{"formula": "P at the Σ5 (210)[001] symmetric tilt grain boundary in fcc Cu", "case": "substituting for Cu 1.1 Å from the boundary plane, one solute atom per 0.86 nm²", "xc": "r2SCAN", "remark": "this method missed its lab check", "energy of the segregated solute minus that of the solute on a substitutional site in bulk Cu [eV]": -0.90}